compound	case	method	remark	result
chlorine-passivated (2×1) reconstruction of the silicon (001) surface, outside the reaction site	reaction GeH3C4H9(g) → GeH2C4H9* + H* (dissociative adsorption) at the two atoms of one dimer (bare Si and bare Si), slab model with a 2.36 nm² lateral cell	HSE06-D3(BJ)//r2SCAN+rVV10 with a ωB97M-V cluster correction	r2SCAN+rVV10 missed its lab check on barriers	E_a from the adsorbed state 0.40 eV; relative energy of the transition state (zero = separated reactants) -0.77 eV; ΔE‡_rev 1.71 eV; max(E_j − E_i) over all states i and later states j of the reaction path 0.40 eV
SiOCH model surface of methylated a-SiO2 (2.8 Si-CH3/nm², 1.4 OH/nm²)	reaction RuCpEt(CO)2 → Ru(C5H5)Et(CO)* + CO (RuCpEt(CO)2 = dicarbonyl(cyclopentadienyl)(ethyl)ruthenium), 1.45 nm² of surface per supercell	optB88-vdW//r2SCAN+rVV10	r2SCAN+rVV10 missed its lab check on barriers; one patch of a glass that a learned potential made; the slab may have a lower form	activation barrier relative to the adsorbed state 2.10 eV; ΔE_TS (vs. separated reactants) 1.11 eV